Task: estimate the r²SCAN result for V_O + H near the Si₄O₅N₂/Si(001) interface (0.3 Å into the amorphous Si4O5N2 from interface 1) (remark: one site in one model; shallow levels aren't counted; its depth differs with its charge).
Answer: stable charge with the Fermi level at the VBM of Si 1 e and stable charge with the Fermi level at the CBM of Si -1 e

Q: What does HSE give for the point defect H_Sb in zincblende GaSb in F-43m, cubic?
A: The distance from the H atom to its nearest neighbour, Ga (charge +2) is 1.60 Å, the displacement of the H atom from the lattice site (charge +2) is 0.92 Å, the distance from the H atom to its nearest neighbour, Ga (charge 0) is 1.60 Å, the displacement of the H atom from the lattice site (charge 0) is 1.00 Å, the distance from the H atom to its nearest neighbour, Ga (charge -2) is 1.66 Å and the displacement of the H atom from the lattice site (charge -2) is 1.26 Å.